Q: What does SevenNet-0 (machine-learned potential) give for VMoPt8 (P4/m, #83) (remark: without LO-TO splitting)?
A: The maximum zone-center phonon frequency (no LO-TO splitting) is 168 1/cm.

Task: estimate the LDA result for PtZn2Si (P63/mmc) (remark: doubtful: the k-mesh, or the interpolation on it, may be too coarse).
Answer: DOS within ~0.2 eV of E_F 0.227 states/eV per atom

Q: What does PBEsol give for PdCoNi4 (Pmmm, #47)?
A: The V/N is 11.2 Å3/atom.

Q: What does PBEsol give for Fe5Si (P-3m1, #164)?
A: The V/N is 10.7 Å3/atom.